| compound | method | remark | result |
|---|---|---|---|
| single W adatom on Cu(111) with Ag in a quarter of its top layer | transition-state theory on RPBE with r2SCAN+rVV10's prefactor | not checked against measurements; the added element's arrangement is assumed; the prefactor is assumed, and may be tenfold off | rate constant k_ex(25 °C) per path for exchange with a surface atom 14 s⁻¹; rate constant k_ex(100 °C) per path for exchange with a surface atom 2400 s⁻¹; rate constant k_ex(250 °C) per path for exchange with a surface atom 840000 s⁻¹; rate constant k_ex(400 °C) per path for exchange with a surface atom 2.2e+07 s⁻¹ |
| a single Al adatom on Al(111) with Mo in a quarter of its top layer | transition-state theory on PBEsol | not checked against measurements; the added element's arrangement is assumed; the prefactor is assumed, and may be tenfold off; only a scale, as the barrier is under 3 kT | rate constant k_ex(250 °C) per path for exchange with a surface atom 2.5e+11 s⁻¹; rate constant k_ex(400 °C) per path for exchange with a surface atom 4.4e+11 s⁻¹ |